## amorphous multicomponent oxide with In, Ga and Zn cations in a mole ratio of 3:2:1, Zn atom (bonded to 4 O; 2.47 Å from the defect) at interstitial H (charge -1; as a hydroxyl; nearest metals Zn at 2.2 Å, Zn at 2.4 Å, Zn at 2.5 Å, In at 3.0 Å and In at 3.1 Å)
HSE06 on r2SCAN geometries results
remark: such values missed their lab check; a learned potential made the glass; the structure isn't a minimum in HSE06; it may ionize in a larger cell; metals trap two of the electrons, and in HSE06 such forms are almost never as stable as charge +1
zinc-67 quadrupolar coupling C_Q: 37.3 MHz

## amorphous In-Ga-Zn oxide (In:Ga:Zn = 1:2:1), O atom (bonded to 2 Ga and 1 Zn at 1.82 to 1.96 Å), defect-free, quenched sample 5
LAK on r2SCAN geometries results
remark: such values missed their lab check; a learned potential made the glass; the sign means little, as η is near 1
C_Q(¹⁷O): -4.01 MHz

## reaction Ir(EtCp)(cod)* + O* → Ir(EtCp)* + cyclo[CH(O)CH2CH2CHCHCH2CH2CH]* on Ir(211), cod: 1,5-cyclooctadiene
RPBE//rev-vdW-DF2 results
remark: this method puts whole depositions too far uphill; an adsorbate's ring lies on the surface, and has nearly left its metal
ΔE_rxn (species adsorbed separately): -1.31 eV

## amorphous sp²-bonded BN, reaction B-N + H2S → B-SH + H-N of one molecule with one B-N bond, at one 1.48 Å bond picked for a low transition state and for a low product, with the attacked B bonded to 3 N, and the leaving N to 3 B at angles of 102° and 143° to the bond
PBE0-D3(BJ) on r2SCAN+rVV10 geometries results
remark: not checked against measurements; the glass is a bond-switching model
insertion energy of the intact molecule from the gas phase to a site beside the bond in the empty glass: -0.51 eV